Calculated properties

Rb2PoBr6 [Fm-3m]; r2SCAN+rVV10; density ρ: 4.52 g/cc; formation energy with respect to competing phases: -92 meV per atom; cohesive energy (E_coh): 2.70 eV/atom
Mn2FeF6 [P-31m]; GGA-PBE; density ρ: 4.03 g/cc; formation energy with respect to competing phases: 65 meV per atom; cohesive energy (E_coh): 4.33 eV/atom
V2F5 [C2/c]; r²SCAN; density ρ: 3.76 g/cc; cohesive energy (E_coh): 5.10 eV/atom
Cs2NaGdCl6 double perovskite; r2SCAN+rVV10; density ρ: 3.58 g/cc; formation energy with respect to competing phases: -28 meV per atom; cohesive energy (E_coh): 4.00 eV/atom; vs lab value: density = 3.52 g/cm³